First-principles data

Nb7Ru [I4/mmm, tetragonal] by r2SCAN-L => cell volume per atom 17.5 Å³/atom
Hf4CuAu3Ge8 [I-42m] by PET-OMat-S (machine-learned potential) => cell volume per atom 17.7 Å³/atom